Crystal  Space group  Method  Electron effective mass m* [m_e]
MgHgIn2F10  P-1  HSE06  0.53
CdMg2Zn2Se5  R3m  PBEsol  0.11
MgZnSeTe  R3m  r2SCAN  0.16
In4AsP3  Cm  r2SCAN+D4  0.07